Simulation summary

formula, space group, system, measured, theory, remark, computed bandgap energy [eV]
Mg4Ag2Au4InHg, P2/m, -, -, DFT-PBEsol, -, 0.00
intermetallic TiCo, "Pm-3m, cubic", -, "band gap 0 eV (a metal, no gap)", GW (G0W0@PBEsol), -, 0.00
magnesium cadmium zinc oxide (MgCdZn5O7), "R3m, rhombohedral", at 10 GPa, -, DFT-PBEsol, -, 0.42
thallium lithium manganese hydride (Tl2LiMnH6), "P-3m1, trigonal", -, -, DFT-HSE06, doubtful, 1.20